Calculated properties

Ho4OsZn3 (Im-3m) by r²SCAN -> theoretical density 10.38 g/cm3, decomposition energy ΔE<sub>d</sub> (compound minus competing phases) 40 meV atom⁻¹, DOS(E<sub>F</sub>) 0.41 per eV per atom
Na2MnCl6 (P42/mnm) by PBE -> theoretical density 2.25 g/cm3, decomposition energy ΔE<sub>d</sub> (compound minus competing phases) 16 meV atom⁻¹, E<sub>coh</sub> 2.92 eV per atom